Calculated properties

[r2SCAN meta-GGA] beta-gallium oxide in C2/m, Ga-site Co, most stable geometry for each charge state (remark: the spin is unsure; not checked against measurements): trap level Et − Ev (0/−1) = 2.36 eV, d(ET − EV)/dp, 0/-1 level = 43 meV/GPa, linear pressure coefficient of E_CBM − ε(0/-1) = 2 meV/GPa
[r²SCAN with HSE06 band edges] zinc blende cadmium sulfide, interstitial C (remark: a lower state may be missing): trap level Et − Ev (+1/0) = 1.49 eV, trap depth Ec − Et (+1/0) = 0.61 eV
[DD-r²SCAN] diamond cubic Si in Fd-3m, Ti on Si's site, net spin 0 μB at charge 0 and 1 μB at charge -1: trap level Et − Ev (0/−1) = 0.98 eV, trap depth Ec − Et (0/−1) = 0.17 eV [experiment: Si (Fd-3m): defect level above the valence band 0.26 eV (for Ti, acceptor), defect level below the conduction band 0.09 eV (single crystal, for Ti, acceptor, -/0, DLTS)]
[HISS] monoclinic HfO2 in P21/c, F on O's site next to interstitial H, on the O site with 3 Hf neighbours at a mean 2.08 Å, net spin 0 μB at charge +2 and 1 μB at charge +1 (remark: one charge is never the lowest (negative U); the pair isn't bound at some charges; this method missed its lab check): trap level Et − Ev (+2/+1) = 6.07 eV, trap depth Ec − Et (+2/+1) = 0.51 eV
[HSE06 hybrid DFT] Si2ON2 in Cmc21, interstitial W (remark: a lower state may be missing; spin-orbit coupling matters here, and is left out; less sure for a partly filled d or f shell; a charge may not be stable; the carriers may be the host's own; the host's gap may be too narrow; this method missed its lab check): trap level Et − Ev (−3/−4) = 6.58 eV, trap depth Ec − Et (−3/−4) = 0.02 eV
[r²SCAN+rVV10] an adatom of F on free-standing monolayer 1T-HfSe2 (remark: a shallow level, mostly set by the cell's size; depends on the cell's size; such values missed their lab check): trap level Et − Ev (0/−1) = 0.18 eV, trap depth Ec − Et (0/−1) = 0.77 eV, Fermi-level position of the 0/-1 charge-state transition, with the vacuum level as zero = -5.72 eV
[r2SCAN meta-GGA] 4H-silicon carbide in P63mc, interstitial Mo, spin-polarized, total moment 3 μB at charge state +3 and 2 μB at charge state +2 (remark: the spin is unsure; this method missed its lab check): trap level Et − Ev (+3/+2) = 0.06 eV, trap depth Ec − Et (+3/+2) = 2.55 eV
[r2SCAN meta-GGA] diamond (carbon), N–O complex (N(C)–O(C)), most stable geometry for each charge state: trap level Et − Ev (+1/0) = 1.79 eV, d(ET − EV)/dp, +1/0 level = 11 meV/GPa, linear pressure coefficient of E_CBM − ε(+1/0) = -6 meV/GPa
[HSE06 hybrid DFT] an adatom of Hf on free-standing monolayer 2H-WSe2 (remark: such values missed their lab check): trap level Et − Ev (+2/+1) = -0.39 eV, trap depth Ec − Et (+2/+1) = 2.47 eV, Fermi-level position of the +2/+1 charge-state transition, with the vacuum level as zero = -5.87 eV
[r2SCAN meta-GGA] interstitial O in amorphous In-Ga-Zn-O with an In:Ga:Zn atomic ratio of 1:3:2, site forming a peroxide in charge state 0, one O bonded to Ga (1.89 Å) and In (2.13 Å), the other to Ga (1.93 Å) and In (2.55 Å) (remark: a learned potential made the glass; not checked against measurements, and a related check on crystals missed; one site in one model): trap level Et − Ev (0/−2) = 0.52 eV
[r²SCAN with HSE06 band edges] rhombohedral lithium niobate in R3c, interstitial Cu (remark: a lower state may be missing; less sure for a partly filled d or f shell; an unsure finite-size correction; the carriers may be the host's own; a charge may not be stable; the host's gap is unsure; the guest may have taken a host atom's site): trap level Et − Ev (+5/+4) = 0.60 eV, trap depth Ec − Et (+5/+4) = 4.43 eV
[r²SCAN+rVV10 + spin-orbit coupling] single-atom Ti adsorbate on free-standing puckered SnS monolayer (remark: the same atoms are lower as another defect; an unsure charge correction; such values missed their lab check): trap level Et − Ev (+2/+1) = 0.57 eV, trap depth Ec − Et (+2/+1) = 1.22 eV, Fermi-level position of the +2/+1 charge-state transition, with the vacuum level as zero = -4.39 eV
[r²SCAN with HSE06 band edges] anatase TiO2 in I41/amd, Ir on Ti's site (remark: spin-orbit coupling matters here, and is left out; less sure for a partly filled d or f shell; an unsure finite-size correction; the carriers may be the host's own; a charge may not be stable; the host's gap is unsure): trap level Et − Ev (+5/+4) = 0.33 eV, trap depth Ec − Et (+5/+4) = 3.30 eV
[HSE06 hybrid DFT] freestanding 1T-SnS2 monolayer with one S vacancy (remark: such values missed their lab check): trap level Et − Ev (0/−1) = 2.64 eV, trap depth Ec − Et (0/−1) = -0.11 eV, Fermi-level position of the 0/-1 charge-state transition, with the vacuum level as zero = -4.81 eV, trap level Et − Ev (−1/−2) = 2.99 eV, trap depth Ec − Et (−1/−2) = -0.47 eV, Fermi-level position of the -1/-2 charge-state transition, with the vacuum level as zero = -4.45 eV
[r²SCAN with HSE06 band edges + a polaron self-interaction correction] aluminum nitride (AlN), Al-site K (remark: the host's gap may be too narrow): trap level Et − Ev (−1/−2) = 2.56 eV, trap depth Ec − Et (−1/−2) = 3.04 eV
[HSE06 hybrid DFT] α-alumina, Al-site Hf (remark: spin-orbit coupling matters here, and is left out; less sure for a partly filled d or f shell; the host's gap may be too narrow; this method missed its lab check): trap level Et − Ev (+1/0) = 6.76 eV, trap depth Ec − Et (+1/0) = 1.35 eV, trap level Et − Ev (0/−1) = 7.39 eV, trap depth Ec − Et (0/−1) = 0.72 eV